crystal, symmetry, case, method, result
elemental silicon, Fd-3m, "compressed along the [100] axis, cell otherwise free to relax", r2SCAN meta-GGA, "lowest phonon frequency at 16% compressive strain (small-supercell wavevectors, translational modes excluded, negative if imaginary) 3.60 THz"
Ta, Im-3m, "under a constant hydrostatic tension of 2 GPa, in shear on (112) along [-1-11], other stresses relaxed, stress and strain counted from the hydrostatic state", r2SCAN meta-GGA, "minimum phonon frequency over q-points commensurate with a small supercell at a shear strain of 10.5% (excluding acoustic modes at Γ, imaginary given as negative) 1.28 THz; minimum phonon frequency over q-points commensurate with a small supercell at a shear strain of 14% (excluding acoustic modes at Γ, imaginary given as negative) 0.82 THz"
nickel monosilicide, Pnma, "structure type MnP, lattice parameters b < a < c, [100] tensile test under uniaxial stress conditions", r2SCAN meta-GGA, frequency of the softest non-translational phonon mode in a small supercell under 3.8% tensile strain (negative values denote imaginary modes) 3.88 THz
lithium metaniobate, R3c, "LiNbO3-type structure, in hydrostatic tension", r2SCAN meta-GGA, frequency of the softest non-translational phonon mode in a small supercell under 4% mean linear strain (negative values denote imaginary modes) 2.78 THz